crystal & symmetry & case & method & remark & E$_{surf}$ [J/m²] \\
\hline
titanium tin carbide MAX phase & P6$_{3}$/mmc & (10$\bar{1}$2) surface & DFT (r2SCAN) & - & 1.83 \\
Pd$_{13}$Ge$_{2}$ & P$\bar{1}$ & (1$\bar{2}$1) surface & DFT (r2SCAN) & - & 1.42 \\
galena (PbS) & Fm-3m & (210) surface & DFT (r2SCAN) & - & 0.28 \\
ScTe$_{5}$ & Cmcm & (041) surface & DFT (r2SCAN) & - & 0.11 \\
Ca$_{2}$PCl & R$\bar{3}$m & (0001) surface & r2SCAN+rVV10 & - & 0.51 \\
CuPt-ordered In$_{0.5}$Ga$_{0.5}$P & - & (01$\bar{1}$8) surface & DFT (r2SCAN) & - & 0.75 \\
Ac3AlS6 & Cmc21 & (221) surface & r2SCAN+rVV10 & - & 0.69 \\
MnNb$_{3}$S$_{6}$ & P6$_{3}$22 & (0001) surface & DFT (r2SCAN) & - & 0.61 \\
CdZn$_{2}$O$_{3}$ & Cc & (101) surface & r2SCAN+rVV10 & - & 1.22 \\
Mg$_{2}$CdTe$_{3}$ & Cc & (33$\bar{1}$) surface & r2SCAN+rVV10 & - & 0.44 \\
C15b CaMgNi$_{4}$ & - & (311) surface & DFT (r2SCAN) & - & 1.47 \\
Mg$_{5}$Pd$_{10}$Si$_{16}$ & F$\bar{4}$3m & (110) surface & DFT (r2SCAN) & - & 1.24 \\
ordered NiGe$_{0.75}$Si$_{0.25}$ & P2$_{1}$/m & (016) surface, no spin & DFT (r2SCAN) & - & 1.54 \\
Mg$_{3}$NF$_{3}$ & Pm$\bar{3}$m & (110) surface & DFT (r2SCAN) & - & 1.40 \\
ordered ZnSnSb$_{0.5}$As$_{1.5}$ & C2 & (20$\bar{1}$) surface & r2SCAN+rVV10 & may be polar & 0.83 \\
Hf$_{2}$Ni$_{2}$P$_{3}$ & C2/m & (001) surface, no spin & DFT (r2SCAN) & - & 1.35 \\
Y$_{6}$CoBi$_{2}$ & Imm2 & (031) surface & r2SCAN+rVV10 & - & 1.07 \\
AgCuGa$_{2}$O$_{4}$ & P$\bar{6}$m2 & (11$\bar{2}$0) surface & DFT (r2SCAN) & - & 1.14 \\
Ca$_{2}$Pd$_{2}$Bi & P4/mbm & (100) surface & DFT (r2SCAN) & - & 0.83 \\
ScHf$_{2}$NbCo$_{8}$ & R3m & (01$\bar{1}$5) surface & DFT (r2SCAN) & - & 2.44 \\
Lu$_{3}$Al & P6$_{3}$/mmc & (21$\bar{3}$1) surface & DFT (r2SCAN) & - & 1.34 \\
Bi$_{2}$MgSnO$_{6}$ & P2$_{1}$/c & (110) surface & r2SCAN+rVV10 & - & 1.17 \\
Sr$_{2}$ZnAl$_{3}$ & Cm & (001) surface & DFT-PBEsol & - & 0.61 \\
stannite Cu$_{2}$ZnGeTe$_{4}$ & - & (110) surface & r2SCAN+rVV10 & - & 0.54 \\
double perovskite UMgSr$_2$O$_6$ (10$\bar{2}$) & - & - & DFT (r2SCAN) & perhaps lowered by a distortion & 1.15 \\
TbPd2Cu3 (20-21) surface & P6/mmm, #191 & - & DFT (r2SCAN) & - & 1.55 \\
Zr$_{2}$GeTe & P6$_{3}$/mmc & (10$\bar{1}$0) surface & r2SCAN+rVV10 & - & 1.36 \\
Cd4TeSe3 & P-43m & (210) surface & r2SCAN+rVV10 & - & 0.64 \\
TaMn$_{2}$B$_{4}$ & Immm & (001) surface & DFT (r2SCAN) & - & 2.19 \\
Ag$_{3}$SnTe$_{3}$ & P2$_{1}$/c & (011) surface & DFT (r2SCAN) & perhaps lowered by a distortion & 0.20 \\
BaCdGa4O8 & P-31m & (10-10) surface & DFT (r2SCAN) & - & 1.23 \\
ZrTiC & C2/m & (31$\bar{1}$) surface & DFT (r2SCAN) & - & 1.88 \\